Computed values

formula & space group & case & theory & remark & result & experiment \\
\hline
wurtzite SiGe & P63mc & (11-20) surface, 7.8 Å film, hydrogen-capped & DFT (PBEsol) & - & calculated band-gap energy 1.61 eV & Si0.5Ge0.5 (alloy, amorphous): optical gap 1.45 eV (film, hydrogenated a-Si,Ge:H, about 50 at.% Ge, glow discharge, Tauc plot) \\
Ca4GeN4 & P2_1/c & - & r2SCAN meta-GGA & doubtful: it includes the strain energy of another functional's geometry & formation enthalpy -0.99 eV/atom & - \\
Au2BrCl & I-4m2 & - & PBE+D3(BJ) & - & hole effective mass (harmonic mean over directions) 0.394 m_e; modulus of rigidity (Hill average) 3.05 GPa; VRH Young's modulus 8.70 GPa; highest phonon frequency at q = 0 for the cell used in the calculation 303.7 1/cm; ΔE_mix vs. I41/amd AuCl and I41/amd AuBr -0.049 meV per atom; polycrystalline Poisson's ratio ν (Hill average) 0.424 & - \\
HfZrO4 & P2_1/m & (001) facet, slab thickness = 7.1 Å & revPBE & doubtful: the cells may differ in a second way, such as a distortion that only some of them made, so their differences needn't come from the stated change & CBM depth below vacuum 2.27 eV & - \\
TaNbWSi6 & P2 & Ga dopant on a Si site (Ga(Si)) (next to 1 Nb, 9 Si, 1 Ta and 3 W), 1 in every 24 substituted & r2SCAN meta-GGA & doubtful: it includes the strain energy of another functional's geometry & substitution energy 0.23 eV & - \\
In2GaAlN4 & P3m1 & (11-20) surface, 8.4 Å film & DFT-LDA & doubtful: it includes the strain energy of another functional's geometry & surface energy σ 1.59 J m-2 & - \\
ZrSnS4 & Imma & Se dopant on a S site (Se(S)) (next to 1 Sn and 2 Zr), 1 in every 16 substituted & DFT-LDA & - & substitution energy 0.36 eV & - \\
HfZr3Ti2N6 & Cm & neutral N interstitial, 36-atom cell, from the pure elements & r2SCAN meta-GGA & doubtful: it includes the strain energy of another functional's geometry & defect formation enthalpy ΔHf 3.14 eV & - \\
CdS & - & (110) film, about 10 Å thick, with Se for the outermost S & HSE06@PBE & - & calculated band-gap energy 2.25 eV & - \\
W2MoGeSi5 & Cm & neutral Ge-on-Si antisite (next to 3 Mo, 5 Si and 2 W), 27-atom cell, from the pure elements & SevenNet-0 (machine-learned potential) & - & defect formation enthalpy ΔHf 0.61 eV & - \\
TiGeSi & Fdd2 & (010) facet, slab thickness = 4.3 Å & DFT (PBEsol) & - & mean nearest-neighbour (NN) spacing 2.487 Å; film thickness t from the outermost nuclear positions 2.683 Å; minimum atomic pair distance r_min 2.466 Å & - \\
Co3NiSi8 & Cmmm & Au dopant on a Co site (Au(Co)) (site 2 of 2), 1 in every 6 substituted & DFT (PBEsol) & - & a-axis length 7.615 Å; cell parameter along the b axis 10.82 Å; unit cell dimension c 3.810 Å; average of the 8 shortest interatomic distances from the doping site 2.490 Å; relative change in volume per atom 4.203 % & - \\